Calculations on RhPt2Cu8 [C2/m] with r²SCAN yield a shortest interatomic distance of 2.489 Å.

Calculations on LiHfZrN3 [C2/m] with HSE06 yield a theoretical electronic band gap of 2.8 eV.

Calculations on Cd4STe3 [Pmm2] with r²SCAN yield a lattice parameter a of 4.518 Å, a lattice parameter b of 9.064 Å and a c lattice constant of 6.348 Å.

With LDA, we obtain for the (11-20) surface of Ti4SnC2Se [P-6m2] (4.8 Å film) (remark: doubtful: it includes the strain energy of another functional's geometry) a γ_surf of 2.3 J/m2.

Calculations on the (0 1 0) face of NiTi [Pnma] (6.1 Å thick layer) with HSE06 yield a theoretical electronic band gap of 0.0 eV. Experiment gives bulk NiTi (austenite, Pm-3m) a band gap of 0 eV (metallic, no gap).

With r²SCAN, we obtain for a neutral Cu vacancy (site 3 of 3) in Sr2LaCu9 [C2/m] (36-atom cell) a density of states within about 0.4 eV of the Fermi energy of 0.511 states/eV per atom.

With LDA, we obtain for Au substituting for W in WO3 [Pm-3m] (1 in 8) (remark: doubtful: it includes the strain energy of another functional's geometry) a ΔE_sub of 11.6 eV.

Calculations on the (0001) face of Au3AgSn3 [R-3] (11.5 Å thick layer) with LDA yield a WF of 4.5 eV.

Calculations on IrSbP [P2_1/c] with LDA (remark: doubtful: it includes the strain energy of another functional's geometry) yield an enthalpy of formation of -0.6 eV atom⁻¹.

With SOGGA11, we obtain for BaAlGaO4 [P6_3] an effective mass of electrons of 0.48 m_e.

With HSE12s, we obtain for the (100) surface of Ag2AlBO4 [I-4] (4.8 Å film) an electron affinity of 2.7 eV.

With HSE06, we obtain for the (1 1 0) face of RuPdGa2 [P4/mmm] (10.8 Å thick layer) (remark: doubtful: it includes the strain energy of another functional's geometry) a γ_surf of 1.5 J/m2.